F_O in amorphous In-Ga oxide (In:Ga = 3:1), charge -1, as a fluoride ion, with two electrons trapped near it, with F bonded to In at 2.17 Å, In at 2.28 Å, In at 2.33 Å by r²SCAN (remark: a learned potential made the glass; in a larger cell the conduction band may take its electrons) → highest harmonic wavenumber of the defect's atoms, with the host held 346 cm-1, Bader charge of that F -0.82 e
O_i in amorphous InGaZnO4 with a low mass density of 5.24 g/cm³, charge -2, as an oxide ion, with O bonded to Ga at 1.82 Å, Ga at 1.96 Å, In at 2.18 Å by r²SCAN (remark: a learned potential made the glass) → highest harmonic wavenumber of the defect's atoms, with the host held 706 cm-1, Bader charge of that O -1.31 e
single F-for-O substitution in an amorphous oxide with cation composition In:Ga:Zn = 1:3:6, charge -1, as a fluoride ion, with two electrons trapped near it, with F bonded to Ga at 1.86 Å, Zn at 2.23 Å, Zn at 2.33 Å by r²SCAN (remark: a learned potential made the glass; in a larger cell the conduction band may take its electrons) → highest harmonic wavenumber of the defect's atoms, with the host held 458 cm-1, Bader charge of that F -0.80 e
F on O's site in amorphous In-Ga-Zn oxide (In:Ga:Zn = 1:2:1), charge -1, as a fluoride ion, with two electrons trapped near it, with F bonded to Zn at 1.95 Å, In at 2.16 Å by r²SCAN (remark: a learned potential made the glass; in a larger cell the conduction band may take its electrons) → highest harmonic wavenumber of the defect's atoms, with the host held 356 cm-1, Bader charge of that F -0.79 e
single Cl-for-O substitution in an amorphous oxide with cation composition In:Ga:Zn = 2:2:1, charge +1, as a chloride ion, with Cl bonded to Ga at 2.32 Å, In at 2.54 Å, In at 2.55 Å by r²SCAN (remark: a learned potential made the glass) → highest harmonic wavenumber of the defect's atoms, with the host held 312 cm-1, Bader charge of that Cl -0.60 e